Compound; Symmetry; System; Functional; Remark; Result
Ti4NbC4; I4/m; Si substituting for C, 1 in 16; HSE; doubtful: it includes the strain energy of another functional's geometry; substitutional energy 3.5 eV
FePt4Zn; P4/mmm; (110) surface, 7.7 Å film; GGA-PBEsol; -; workfunction 5.2 eV
Co7Pt6; R-3m; -; PBEsol+SOC; -; "DOS within ~0.4 eV of E_F 1.262 states/eV per atom; largest single-site spin moment (m_max) 1.840 μ_B; max. abs. orbital moment on a single atom 0.108 μ_B"
Co2PdNi6 (001); C2/m; thickness t = 21.3 Å; GGA-PBEsol; -; "DOS within ~0.2 eV of E_F 1.315 states/eV per atom; spin polarisation of the electronic states near the Fermi level -76.34 %; largest single-site spin moment (m_max) 1.845 μ_B"
PdAg5; Cmmm; Co substituting for Pd, 1 in 6; r2SCAN+rVV10; -; "DOS within ~0.4 eV of E_F 0.273 states/eV per atom; spin polarisation of the electronic states near the Fermi level -2.86 %; net spin magnetic moment per cell 2.007 μ_B; largest single-site spin moment (m_max) 2.042 μ_B"
Ru4Pd4SbAs3; P-43m; -; PET-OMAD-S (machine-learned potential); -; formation energy -0.1 eV/atom
AuAlS2; R-3m; -; WC; -; hole effective mass (harmonic mean over directions) 0.614 m₀
RhCuSe4 (100); P2/m; thickness t = 19.2 Å; GGA-PBEsol; -; γ_surf 0.4 J m-2
Pd8AuIn2 (001); Immm; thickness t = 12.0 Å; BLYP; doubtful; workfunction 4.3 eV
Sr2ZnPAs (100); Cmc21; thickness t = 4.2 Å; HSE; -; E_vac − E_CBM 2.2 eV
BaAu2Sn2 (100); P4/nmm; thickness t = 9.5 Å; r²SCAN; -; workfunction 3.7 eV
Co2AlSi2; P-3m1; Sb substituting for Al, 1 in 6; GGA-PBEsol; -; substitutional energy 2.3 eV